According to ωB97M-V/SMD//B3LYP-D4, the second transition state in the aqueous cleavage of the B-N bond of B(NH2)2-NHB(NH2)2 (a cluster model of boron nitride) by F⁻ (3 further explicit waters, etchant at 1 mol/L, associative path; at this point: H transfer) has a Wiberg bond order (WBO) of the boron–nitrogen bond to the leaving group of 0.70, a q_IAO(central B) of 0.82 e and an intrinsic atomic orbital (IAO) charge of the departing nitrogen of -0.80 e.

According to ωB97M-V/SMD//B3LYP-D4, the first intermediate in the aqueous cleavage of the B-N bond of B(NH2)2-NHB(NH2)2 (a cluster model of boron nitride) by water (3 further explicit waters, in pure water, associative path; at this point: adduct) has a Wiberg bond order (WBO) of the boron–nitrogen bond to the leaving group of 0.85, a q_IAO(central B) of 0.78 e, an intrinsic atomic orbital (IAO) charge of the departing nitrogen of -0.87 e and a WBI(B–O, new bond) of 0.81.

At the ωB97M-V/SMD//B3LYP-D4 level, the sixth transition state in the aqueous cleavage of the B-N bond of B(NH2)2-NHB(NH2)2 (a cluster model of boron nitride) by acid hydrolysis with H3O⁺ (3 further explicit waters, etchant at 1 mol/L, associative path; at this point: B-N breaks) shows a Wiberg bond order (WBO) of the boron–nitrogen bond to the leaving group of 0.17, a q_IAO(central B) of 0.85 e and an intrinsic atomic orbital (IAO) charge of the departing nitrogen of -0.81 e.